Calculated properties

r2SCAN+rVV10 gives ordered In0.5GaAl0.5O3 (space group R3) a mixing energy relative to In3AlO6 and Ga3AlO6 in the R3 structure of 18.58 meV per atom.